{"compound": "a-HfO₂ with a surface OH coverage of 6.7 per nm²", "system": "reaction O-H* + Hf(NMe2)4 → O-Hf(NMe2)3* + HNMe2 (Hf(NMe2)4 = tetrakis(dimethylamido)hafnium) at a full inhibitor layer of benzotriazole (bound by benzotriazole + OH* → C6H4N3* + H2O; 4.2 per nm²), 1.19 nm² supercell, gas pressure 10 Pa", "method": "transition-state theory on r2SCAN+rVV10", "remark": "not checked against measurements; a higher saddle may lie on the way; a surface atom is drawn up, over an unknown barrier; an unconfirmed saddle; one patch of a glass that a learned potential made; with estimated vibrations", "lg(r_net / s⁻¹) per site, competing pathways excluded, T = 150 °C": -36.3, "lg(r_net / s⁻¹) per site, competing pathways excluded, T = 250 °C": -30.4, "lg(r_net / s⁻¹) per site, competing pathways excluded, T = 350 °C": -26.4}